Calculated properties

| Crystal | Space group | Method | Result |
|---|---|---|---|
| FeTlAl | I4mm | PBEsol+SOC | density of states within about 0.2 eV of the Fermi level 0.977 states/eV per atom; largest spin moment on one atom 1.364 μB; largest orbital moment on one atom, in size 0.056 μB |
| PdZnO2 | R-3m | HSE06 | density of states within about 0.2 eV of the Fermi level 0.416 states/eV per atom; mean Fermi velocity 6.216 10⁵ m/s |